Simulation summary

Calculations on Ge substituting for Fe in cubic BaFeO3 (Pm-3m) (1 in 7) with PBEsol (remark: doubtful: the result may have an error that comes from the set-up or the analysis) yield a largest spin moment on one atom of 2.804 μB.